Calculated properties

r2SCAN with HSE06 band edges run on La2 O9 Si1 Ti2 (C2/m, monoclinic), Al(Si), at the chemical potential limit most favorable to the defect finished: E_form (E_F at midgap) = 1.08 eV
DFT (r2SCAN) run on Au2 Fe1 Sc3 (P4/mmm, tetragonal), recoil-free γ-ray resonance absorption by gold-197 finished: ΔE_Q(Au) = -1.02 mm/s, gold electric field gradient (V_zz) = -9.64 ×10²¹ V/m², η_Q(Au) = 0.00
DFT (r2SCAN) run on Au2 Ba4 Rh1 (C2/m, monoclinic), recoil-free γ-ray resonance absorption by gold-197 finished: ΔE_Q(Au) = -0.41 mm/s, gold electric field gradient (V_zz) = -3.74 ×10²¹ V/m², η_Q(Au) = 0.46
DFT (r2SCAN) run on B2 In1 Ir5 Mg2 (P4/mbm, tetragonal) finished: η_Q(B) = 0.37
GW (G₀W₀@r2SCAN) run on Nb1 Ni2 Sc1 Sn2 (R3m, rhombohedral) finished: calculated band gap = 0.63 eV
r2SCAN+U run on Mo1 O8 Rb1 S2 (P-3, trigonal), temperature: 300 K finished: phononic part of the thermal conductivity = 1.5 W/mK, k_L (no isotope scattering) = 1.5 W/mK, lattice thermal conductivity of a polycrystal with 100 nm grains = 1.3 W/mK, lattice contribution to the thermal diffusivity = 0.80 mm²/s, heat-capacity-weighted anharmonic phonon linewidth as a percentage of frequency = 3.6
DFT (r2SCAN) run on BaBiAlO4 (P21/m) finished: m*_pol (electron) = 2.8 m₀
r2SCAN + SOC run on Au2 Pd8 Rh1 (C2/m, monoclinic) finished: orbital magnetic moment of rhodium with spins along [3 0 −1] = 0.107 μB, orbital magnetic moment of gold with spins along [3 0 −1] = 0.045 μB, m_orb(Rh) for M ∥ b = 0.113 μB
DFT (r2SCAN) run on Ga4 Ir2 Sc3 (C2/m, monoclinic), recoil-free γ-ray resonance absorption by iridium-193 finished: ΔE_Q(Ir) = 4.38 mm/s, iridium electric field gradient (V_zz) = 28.1 ×10²¹ V/m², η_Q(Ir) = 0.26
r2SCAN with HSE06 band edges run on α-AgGaO2 (R-3m), Mg on Ga's site, in equilibrium with the phases into which the crystal would decompose finished: E_form (E_F at midgap) = 0.88 eV
r2SCAN with HSE06 band edges run on tetragonal BaTiO3, Hf(Ti), at the chemical potential limit most favorable to the defect (remark: By its imaginary polar vibration the perfect crystal would distort at 0 K, and these numbers are for the undistorted form) finished: defect formation energy at the valence band maximum (q = 0) = 0.18 eV
r2SCAN + SOC run on Ir4 Ni1 (R-3m, rhombohedral) finished: m_orb(Ni) for M ∥ a = 0.024 μB